First-principles data

rhombohedral Bi2Te3 (R-3m), Zn on Bi's site by HSE -> minimum Zn–Te interatomic distance in charge state -1 2.61 angstrom, Δr(Zn) from the lattice site, q = -1 1.19 angstrom
monoclinic HfO2 (No. 14), pair made of Hf-site In and O-site N, charge +1, spin 1/2, on the O site with 3 Hf at a mean 2.08 Å, about C1 symmetry, nucleus: O with 3 Hf at 2.07 to 2.16 Å, 2.59 Å from the atom with the most spin by HSE -> a_iso(¹⁷O) -6.60 MHz, anisotropic ¹⁷O hyperfine coupling constant b (A∥ = a + 2b) -5.52 MHz, ¹⁷O quadrupole coupling constant 0.82 MHz, EFG asymmetry (Vxx − Vyy)/Vzz 0.89, integrated spin magnetization in the atom's Voronoi volume 0.033 electrons, s-projected spin magnetization within the atom's PAW sphere 0.001 electrons
monoclinic ZrO2 (No. 14), pair made of O-site C and Zr-site Si, charge +1, spin 1/2, on the O site with 4 Zr at a mean 2.21 Å, about C1 symmetry, nucleus: Zr with 7 O at 2.02 to 2.31 Å, 3.21 Å from the atom with the most spin by HSE (remark: this charge is never the stable one) -> quadrupolar coupling constant of ⁹¹Zr -37.6 MHz, EFG asymmetry (Vxx − Vyy)/Vzz 0.43, integrated spin magnetization in the atom's Voronoi volume 0.008 electrons, s-projected spin magnetization within the atom's PAW sphere 0.002 electrons, net p-electron spin within the atom's projector augmented-wave sphere 0.001 electrons, Nd↑ − Nd↓ in the atom's PAW sphere 0.005 electrons
elementary step H2* → 2H* on Ir(211) in the presence of 2.2 acac* per nm², 1.82 nm² cell, acac: acetylacetonate by harmonic transition-state theory on rev-vdW-DF2 (remark: this method missed its lab check on clean surfaces' barriers; it may split as it lands; the saddle is mainly another motion than the bond's breaking) -> log10 of the forward rate constant in s⁻¹ at 200 °C 9.6, log10 of the forward rate constant in s⁻¹ at 300 °C 9.9, log10 of the forward rate constant in s⁻¹ at 400 °C 10.2
hexagonal Os (No. 194), suspended (0001)-oriented film, 1.08 nm in thickness,, 5-atomic-layer slab, ordered Cl adsorption on the top side at a coverage of 7.7 × 10¹⁴ atoms/cm², conduction along [1-100] at 300 K by PBEsol on rescaled r²SCAN geometries (remark: not checked against measurements; the adsorbed atoms are so close that they probably repel and overlap) -> ballistic electrical conductance per unit width with a rigid -0.2 eV shift of the Fermi level 15.9 G₀/nm, ballistic electrical conductance per unit width with a rigid -0.1 eV shift of the Fermi level 17.0 G₀/nm, ballistic electrical conductance per unit width with a rigid +0.1 eV shift of the Fermi level 17.5 G₀/nm, ballistic electrical conductance per unit width with a rigid +0.2 eV shift of the Fermi level 18.3 G₀/nm
tetragonal HfSiO4 (No. 141), pair made of a Si-on-Hf antisite and Hf-site Y, charge 0, spin 1/2, about Cs symmetry, nucleus: O with 1 Si at 1.70 Å and 1 Y at 2.50 Å, with the most spin by HSE (remark: a lower, rearranged state exists) -> principal component of A(¹⁷O) with the smallest absolute value 84.2 MHz, oxygen-17 hyperfine interaction tensor eigenvalue with the middle absolute value 85.1 MHz, ¹⁷O principal hyperfine coupling constant (largest in magnitude) -303 MHz, core-polarisation term of the isotropic ¹⁷O HFCC 108 MHz
gaseous SbCl3(SMe2)⁻, doublet, anion of: trichloro(dimethyl sulfide)antimony by ωB97X-D3(BJ) -> net Hirshfeld charge on the Sb atom 0.23 e, least positive Hirshfeld partial charge among the chlorine atoms -0.45 e, maximum Hirshfeld partial charge among the Cl atoms -0.31 e, q_Hirshfeld(SMe₂) -0.03 e, Hirshfeld atomic spin population of antimony 0.79, lowest Hirshfeld spin population on a single Cl atom 0.05
Mo(CO)6 adsorbed on bare GaN(10-10), coverage 1.01 per nm², intact by r²SCAN+rVV10 -> shortest adsorbate–surface Mo–Ga distance 2.96 angstrom, shortest adsorbate–surface O–Ga distance 2.05 angstrom, shortest adsorbate–surface C–N distance 1.38 angstrom, largest-magnitude change in Mo-C bond length on adsorption (signed) 0.212 angstrom, largest-magnitude change in C-O bond length on adsorption (signed) 0.128 angstrom
3C-SiC, C-site Li, charge state +1, 2 unpaired electrons, off-site Li resembling a vacancy-interstitial pair, free-carrier scattering neglected, defect concentration 1 × 10²⁰ cm⁻³ by r²SCAN + T-matrix and Boltzmann transport (remark: this method missed its lab check on dopants that give free carriers; the defect's scattering is probably a little low; leaves out scattering by the defect's spin or reorientation; may not be converged in the phonon mesh; rough, as a distortion around the defect is nearly unstable) -> lattice contribution to the thermal conductivity at 200 K 118 W m⁻¹ K⁻¹, lattice contribution to the thermal conductivity at 400 K 94.9 W m⁻¹ K⁻¹, lattice contribution to the thermal conductivity at 600 K 77.3 W m⁻¹ K⁻¹
pristine tungsten (110) substrate, N atom (bonded to 2 H and C, and to W of the surface) of intact adsorbed BuNH2, at a coverage of 0.88/nm² by r²SCAN on r²SCAN+rVV10 geometries -> Q_Bader of N (ground state) -1.25 e, Bader atomic charge q(N) in the core-hole final state, hole charge counted -1.34 e, ΔN_Bader of the adsorbate (core-hole state minus ground state, overestimates charge transfer) 0.45
SiH3Cl adsorbate on the Si termination of Mo3Si(110) with an existing CO adlayer (3.0 CO nm⁻²), slab area 1.35 × 10⁻¹⁴ cm² per cell by optB88-vdW//rev-vdW-DF2 (remark: the same calculation in rev-vdW-DF2 missed its lab check on clean surfaces) -> adsorbate binding energy (negative = attractive) -1.39 eV, change in adsorption energy relative to the clean surface (positive = weaker binding) 0.04 eV
HBr on the bare Si(111) (2×2) adatom–rest-atom surface, coverage 0.65 × 10¹⁴ cm⁻², molecular state by r²SCAN+rVV10 (remark: at best metastable, as a reacted form is lower in r2SCAN+rVV10) -> net atoms-in-molecules (Bader) charge on the adsorbate -0.38 e, VL shift upon adsorption 0.76 eV
stibnite (Sb2S3), Sb-site Ba, substitutional on Wyckoff letter c (multiplicity 4), sulfur coordination number 6, mean neighbour distance 2.84 Å by r²SCAN+rVV10 with HSE06 band edges (remark: this method missed its lab check) -> charge-state transition level (1+/1-) referenced to the VBM 0.43 eV, charge-state transition level (1+/1-) under the CBM 1.40 eV
reaction CH3OH* → CH3* + OH* on Ru(0001) precovered with 1.3 dmpd per nm², 1.59 nm² cell, dmpd: 2,4-dimethylpentadienyl by r²SCAN+rVV10//rev-vdW-DF2 (remark: not checked against measurements) -> reaction energy with each species adsorbed separately -0.87 eV
WO3 (P21/c), interstitial N by r²SCAN with HSE06 band edges (remark: a lower state may be missing; a charge may not be stable; the host's gap is unsure) -> charge-state transition level (3+/1+) referenced to the VBM 2.12 eV, charge-state transition level (3+/1+) under the CBM 0.99 eV
amorphous phase of In-Ga-Zn-O with 5:1:6 cation stoichiometry, O atom (bonded to 4 Zn at 1.89 to 2.04 Å), quenched, defect-free, sample ID 7 by LAK on r²SCAN geometries (remark: such values missed their lab check; a learned potential made the glass) -> ¹⁷O C_Q 1.62 MHz